Computed values

The reaction P-O + NH3 → P-NH2 + H-O of one molecule with one P-O bond in phosphosilicate glass (PSG) with P:Si = 1:8 (Si$_{32}$P$_4$O$_{74}$ model) (no molecule present yet, one scissile bond of 1.58 Å chosen for a low-energy TS, P to be attacked linked to 4 O, leaving-group O linked to 2 P at 132° to that bond) was studied in r²SCAN+rVV10 (remark: the glass is a bond-switching model), where its Bader charge on P at the site of attack equals 3.76 e and its net Bader charge on the departing O equals -1.55 e. Within r²SCAN+rVV10, the reaction P-O + H2O → P-OH + H-O of one molecule with one P-O bond in BPSG (Si$_{28}$B$_6$P$_4$O$_{75}$ model, Si:B:P = 14:3:2) (at one 1.58 Å bond picked for a low transition state, with the attacked P bonded to 4 O, and the leaving O to 1 P and 1 Si at an angle of 131° to the bond, in the product) (remark: the glass is a bond-switching model) is found to have a Bader charge on P at the site of attack of 3.77 e, a net Bader charge on the departing O of -1.50 e, a Bader charge of the oxygen from the molecule of -1.42 e and a partial charge (Bader) on the transferred H of 0.69 e.